compound; space group; system; functional; cell volume per atom [A^3/atom]
NbTa₃P₄; Pm; +2.4% uniaxial strain along [100]; PBE; 16